{"formula": "ordered Hf₀.₅Zr₀.₅O₂", "sg": "P-1", "case": "Crᵢ, an ordered alloy, in the growth that favours it most, with chemical potentials relative to the elements of 0 eV for Cr", "xc": "r²SCAN with HSE06 band edges", "remark": "a lower state may be missing; not checked against measurements", "defect formation energy at the valence band maximum (q = +2) [eV]": -4.39, "defect formation energy at the valence band maximum (q = +1) [eV]": -0.91, "defect formation energy at the valence band maximum (q = 0) [eV]": 3.90, "defect formation energy at the valence band maximum (q = -1) [eV]": 8.80, "defect formation energy at the valence band maximum (q = -2) [eV]": 14.15, "defect formation energy at the valence band maximum (q = -3) [eV]": 19.42}
{"formula": "ordered Ga₀.₈₇₅Al₀.₁₂₅As", "sg": "F-43m", "case": "La_Al, an ordered alloy, in the growth that favours it most, with chemical potentials relative to the elements of -2.77 eV for La and -0.37 eV for Al", "xc": "r²SCAN with HSE06 band edges", "remark": "not converged with the cell's size; the defect may not keep this charge in a larger cell; not checked against measurements", "defect formation energy at the valence band maximum (q = +1) [eV]": 3.04}
{"formula": "rhombohedral BaTiO3", "sg": "R3m", "case": "Au on Ti's site, in the growth that favours it most, with chemical potentials relative to the elements of 0 eV for Au and -8.9 eV for Ti", "xc": "r²SCAN with HSE06 band edges", "remark": "not checked against measurements", "defect formation energy at the valence band maximum (q = +1) [eV]": 0.54, "defect formation energy at the valence band maximum (q = 0) [eV]": 2.31, "defect formation energy at the valence band maximum (q = -1) [eV]": 4.19, "defect formation energy at the valence band maximum (q = -2) [eV]": 6.52, "defect formation energy at the valence band maximum (q = -3) [eV]": 9.37, "formation energy for EF in the middle of the band gap [eV]": 2.21}
{"formula": "MgZn7Se8", "sg": "F-43m", "case": "As on Se's site, an ordered alloy, on the 16e site with 4 Zn neighbours at a mean 2.47 Å, in the growth that favours it most, with chemical potentials relative to the elements of -0.22 eV for As and -1.48 eV for Se", "xc": "r²SCAN with HSE06 band edges", "remark": "not checked against measurements", "defect formation energy at the valence band maximum (q = +1) [eV]": 0.92, "defect formation energy at the valence band maximum (q = 0) [eV]": 1.05, "defect formation energy at the valence band maximum (q = -1) [eV]": 1.80, "formation energy for EF in the middle of the band gap [eV]": 0.55}